SevenNet-l3i5 (machine-learned potential) gives Al2In3As4Sb (R3m) a C44 of 18.99 GPa, a ν_VRH of 0.317, a Vickers hardness predicted by an empirical model of 3.235 GPa, an aggregate compressional wave velocity VP of 4.106 km s⁻¹, a transverse acoustic velocity vT in polycrystalline form of 2.123 km s⁻¹ and a θD from elastic constants of 231.3 K. PET-OMat-S (machine-learned potential) predicts that Ir6AgNi (P4/mmm) (lattice parameters set to PtAgIr6 values) has a C44 of 108.2 GPa, a ν_VRH of 0.311, an aggregate compressional wave velocity VP of 4.366 km s⁻¹, a transverse acoustic velocity vT in polycrystalline form of 2.287 km s⁻¹ and a θD from elastic constants of 309.1 K. PET-OMat-S (machine-learned potential) gives W6Cu7 (R-3m) a C44 of 80.52 GPa, a ν_VRH of 0.341, an aggregate compressional wave velocity VP of 4.806 km s⁻¹, a transverse acoustic velocity vT in polycrystalline form of 2.362 km s⁻¹ and a θD from elastic constants of 331.4 K. MACE-MPA-0 (machine-learned potential) gives Zr4CrS4 (I4/m) a C44 of 44.69 GPa, a ν_VRH of 0.342, an aggregate compressional wave velocity VP of 5.275 km s⁻¹, a transverse acoustic velocity vT in polycrystalline form of 2.587 km s⁻¹ and a θD from elastic constants of 323.3 K. SevenNet-0 (machine-learned potential) gives Al6Ag2CoRu (P3m1) a C44 of 30.85 GPa, a ν_VRH of 0.372, an aggregate compressional wave velocity VP of 5.521 km s⁻¹, a transverse acoustic velocity vT in polycrystalline form of 2.490 km s⁻¹ and a θD from elastic constants of 331.0 K. MACE-MPA-0 (machine-learned potential) gives CoCu3Al2 (P4mm) a C44 of 101.6 GPa and a ν_VRH of 0.344. MACE-MPA-0 (machine-learned potential) predicts that RuPrBa2O6 (P4/mmm) has a C44 of 45.46 GPa, a ν_VRH of 0.282, an aggregate compressional wave velocity VP of 5.571 km s⁻¹, a transverse acoustic velocity vT in polycrystalline form of 3.067 km s⁻¹ and a θD from elastic constants of 400.9 K. Stillinger-Weber (force field) gives Zn3HgS2Te2 (R3m) a C44 of 21.32 GPa, a ν_VRH of 0.359, an aggregate compressional wave velocity VP of 4.551 km s⁻¹, a transverse acoustic velocity vT in polycrystalline form of 2.136 km s⁻¹ and a θD from elastic constants of 244.9 K. BLYP gives Pb2Ir (Fm-3m) a C44 of 14.84 GPa, a ν_VRH of 0.362, an aggregate compressional wave velocity VP of 2.733 km s⁻¹, a transverse acoustic velocity vT in polycrystalline form of 1.269 km s⁻¹ and a θD from elastic constants of 141.6 K. DFT-r2SCAN gives V4C2SnPb (P-6m2) a C44 of 71.52 GPa, a ν_VRH of 0.280, an aggregate compressional wave velocity VP of 5.415 km s⁻¹, a transverse acoustic velocity vT in polycrystalline form of 2.995 km s⁻¹ and a θD from elastic constants of 413.3 K. SG4 predicts that GaAgLa2 (Fm-3m) (lattice parameters set to La2AgSi values) has a C44 of 30.99 GPa, a ν_VRH of 0.390, an aggregate compressional wave velocity VP of 3.360 km s⁻¹, a transverse acoustic velocity vT in polycrystalline form of 1.427 km s⁻¹ and a θD from elastic constants of 163.6 K. PET-OMAD-S (machine-learned potential) predicts that VLaSe4 (I4_1/a) has a C44 of 14.27 GPa, a ν_VRH of 0.363, an aggregate compressional wave velocity VP of 3.497 km s⁻¹, a transverse acoustic velocity vT in polycrystalline form of 1.623 km s⁻¹ and a θD from elastic constants of 183.0 K. MACE-MPA-0 (machine-learned potential) predicts that VGaO2 (R-3m) (remark: doubtful: it relaxed to a cell whose proportions differ from the given one's by over 8%) has a C44 of 45.52 GPa, a ν_VRH of 0.239, an aggregate compressional wave velocity VP of 5.653 km s⁻¹, a transverse acoustic velocity vT in polycrystalline form of 3.309 km s⁻¹ and a θD from elastic constants of 469.0 K. MACE-MPA-0 (machine-learned potential) gives HgLaSbS (R-3m) a C44 of 8.28 GPa, a ν_VRH of 0.391, an aggregate compressional wave velocity VP of 3.086 km s⁻¹, a transverse acoustic velocity vT in polycrystalline form of 1.308 km s⁻¹ and a θD from elastic constants of 143.4 K. PET-OMat-S (machine-learned potential) gives Al7P2BiSb4 (R3m) a C44 of 25.97 GPa, a ν_VRH of 0.266, an aggregate compressional wave velocity VP of 4.749 km s⁻¹, a transverse acoustic velocity vT in polycrystalline form of 2.681 km s⁻¹ and a θD from elastic constants of 293.1 K. MACE-MPA-0 (machine-learned potential) predicts that Ce2PdRh5B2 (I4/mmm) has a C44 of 36.39 GPa, a ν_VRH of 0.367, an aggregate compressional wave velocity VP of 5.035 km s⁻¹, a transverse acoustic velocity vT in polycrystalline form of 2.307 km s⁻¹ and a θD from elastic constants of 312.3 K. MACE-MPA-0 (machine-learned potential) gives PtMoNb2 (P4/mmm) a C44 of 56.85 GPa, a ν_VRH of 0.367, an aggregate compressional wave velocity VP of 4.994 km s⁻¹, a transverse acoustic velocity vT in polycrystalline form of 2.287 km s⁻¹ and a θD from elastic constants of 299.9 K. DFT-r2SCAN gives IrLi4O4 (I4/m) (remark: not the ground state) a C44 of 32.00 GPa, a maximum spin magnetic moment on a single atom of 1.470 μ_B, a ν_VRH of 0.315, an aggregate compressional wave velocity VP of 4.530 km s⁻¹, a transverse acoustic velocity vT in polycrystalline form of 2.352 km s⁻¹ and a θD from elastic constants of 359.0 K. SevenNet-0 (machine-learned potential) predicts that La5BaS8 (I-4) has a C44 of 16.23 GPa, a ν_VRH of 0.363, an aggregate compressional wave velocity VP of 4.191 km s⁻¹, a transverse acoustic velocity vT in polycrystalline form of 1.945 km s⁻¹ and a θD from elastic constants of 223.4 K. MACE-MPA-0 (machine-learned potential) predicts that PdCoGe2Si2 (R-3m) has a C44 of 38.77 GPa, a ν_VRH of 0.396, an aggregate compressional wave velocity VP of 5.049 km s⁻¹, a transverse acoustic velocity vT in polycrystalline form of 2.098 km s⁻¹ and a θD from elastic constants of 282.3 K. DFT-HSE06 gives AlZnNiSc (F-43m) a C44 of 67.39 GPa, a ν_VRH of 0.310, an aggregate compressional wave velocity VP of 5.702 km s⁻¹, a transverse acoustic velocity vT in polycrystalline form of 2.991 km s⁻¹ and a θD from elastic constants of 405.4 K. PET-OMat-S (machine-learned potential) predicts that Ag2Ba (P6/mmm) has a C44 of 16.74 GPa, a ν_VRH of 0.306, an aggregate compressional wave velocity VP of 2.786 km s⁻¹, a transverse acoustic velocity vT in polycrystalline form of 1.472 km s⁻¹ and a θD from elastic constants of 156.4 K. DFT (LDA) gives Fe3GaAl2 (P4/mmm) a C44 of 157.0 GPa, a maximum spin magnetic moment on a single atom of 0.706 μ_B, an atomic orbital magnetic moment (most magnetic element) of 0.037 μ_B, a ν_VRH of 0.269, an aggregate compressional wave velocity VP of 7.050 km s⁻¹ and a transverse acoustic velocity vT in polycrystalline form of 3.961 km s⁻¹. MACE-MPA-0 (machine-learned potential) gives Pd4Co4Mn (I4/mmm) a C44 of 95.45 GPa, a ν_VRH of 0.312, an aggregate compressional wave velocity VP of 5.161 km s⁻¹, a transverse acoustic velocity vT in polycrystalline form of 2.696 km s⁻¹ and a θD from elastic constants of 376.9 K.